At the LDA level, SrLa₂HfO₆ (P2₁/c) (+1.2% shear strain between [001] and [010]) shows a harmonic mean of the directional hole effective masses of 2.262 m₀, a strain energy per atom of 0.433 meV per atom and a tangential stress of 0.812 GPa.
According to revPBE, Ga₂GeSiO₇ (Cm) (remark: doubtful) has a harmonic mean of the directional hole effective masses of 2.101 m₀.
At the PBEsol level, BaSr₂Ti₃O₉ (P4/mmm) (+3% uniaxial strain along [110], other dimensions held) shows a harmonic mean of the directional hole effective masses of 1.185 m₀, a strain energy per atom of 10.37 meV per atom and a uniaxial stress (tension positive) of 9.324 GPa.
At the r²SCAN+D3(BJ) level, YSc2GaN4 (I4/mmm) shows a harmonic mean of the directional hole effective masses of 0.428 m₀, a Voigt–Reuss–Hill shear modulus of 130.3 GPa, a Hill-averaged Young's modulus of 321.4 GPa, a C11 of 341.3 GPa and a C12 of 91.70 GPa.
At the PBE+U+D3(BJ)-ATM level, ZnSn3O4 (I4mm) shows a harmonic mean of the directional hole effective masses of 1.186 m₀.
According to PBEsol, TiGeO4 (P21/c) (on the lattice of SnGeO4) has a harmonic mean of the directional hole effective masses of 1.899 m₀.
At the r²SCAN level, YGaN₂ (P4̄m2) shows a harmonic mean of the directional hole effective masses of 1.390 m₀.
At the PBEsol level, LiNbS₃ (R3̄) shows a harmonic mean of the directional hole effective masses of 0.768 m₀.
According to PBE+D3(BJ), TiSnS₄ (P3m1) (at 0.5 GPa) has a harmonic mean of the directional hole effective masses of 0.704 m₀.
According to MS2, WMoO₄ (P6̄m2) (-1% biaxial strain in the (0001) plane) has a harmonic mean of the directional hole effective masses of 0.532 m₀.
According to PBEsol, TiSiO4 (I41md) has a harmonic mean of the directional hole effective masses of 1.531 m₀.
According to PBEsol, Y2ScInN4 (R3m) has a harmonic mean of the directional hole effective masses of 0.424 m₀.
According to r²SCAN, Lu₂TaNbO₈ (P2) has a harmonic mean of the directional hole effective masses of 2.135 m₀.
At the LDA level, Mg2SnGeO4 (Cm) (-1% uniaxial strain along [100]) (remark: doubtful) shows a harmonic mean of the directional hole effective masses of 0.655 m₀.
At the PBEsol level, bismuth oxybromide (Pnma) (+0.75% biaxial strain in the (001) plane) shows a harmonic mean of the directional hole effective masses of 1.052 m₀, a strain energy per atom of 0.658 meV per atom and an average in-plane stress (tensile positive) of 0.643 GPa.
According to WC, HfSn₂TiO₈ (C2/m) has a harmonic mean of the directional hole effective masses of 1.704 m₀.
At the BLYP level, PbZnSSe (R3m) shows a harmonic mean of the directional hole effective masses of 1.370 m₀.
At the GLLB-SC level, an isolated sheet of cadmium iodide shows a harmonic mean of the directional hole effective masses of 0.708 m₀.
According to PBEsol, SnSi₄C₅ (Imm2) has a harmonic mean of the directional hole effective masses of 0.586 m₀.
According to PBE, WSO₆ (P42₁2) has a harmonic mean of the directional hole effective masses of 0.823 m₀.
According to PBEsol+D3, CSiO₄ (I4₁md) (+2.4% uniaxial strain along [110]) has a harmonic mean of the directional hole effective masses of 2.056 m₀.
According to SCAN, Sc₂BiAlO₆ (P6̄m2) has a harmonic mean of the directional hole effective masses of 0.871 m₀.
At the r²SCAN level, Pb2HfTiO6 (P4mm) shows a harmonic mean of the directional hole effective masses of 0.566 m₀.
According to PBE, BeCdZnS₃ (P3m1) has a harmonic mean of the directional hole effective masses of 0.507 m₀, a Voigt–Reuss–Hill shear modulus of 27.97 GPa, a Hill-averaged Young's modulus of 73.59 GPa, a C11 of 99.58 GPa and a C12 of 44.90 GPa.